Computed values

- OH-terminated a-InGaZnO<sub>4</sub>, reconstructed, then dosed with HF at 6.9 nm⁻², recoil ejection of GaF2 from the surface, single trajectory, recoil energy 11.92 eV, whole GaF<sub>2</sub> group kicked along the outward surface normal, 2 Ga–O bonds to the surface, group's Ga atom 1.08 Å below the topmost atom, 1.16 nm² cell, 0 K: r²SCAN molecular dynamics (remark: a learned potential made the glass) restoring force on the GaF<sub>2</sub> group at t = 11.8 fs 4.76 eV/Å, restoring force on the GaF<sub>2</sub> group at t = 23.8 fs 5.28 eV/Å, restoring force on the GaF<sub>2</sub> group at t = 38.8 fs 4.85 eV/Å, restoring force on the GaF<sub>2</sub> group at t = 56.8 fs 3.96 eV/Å, restoring force on the GaF<sub>2</sub> group at t = 82.3 fs 1.95 eV/Å, restoring force on the GaF<sub>2</sub> group at t = 113.8 fs 0.57 eV/Å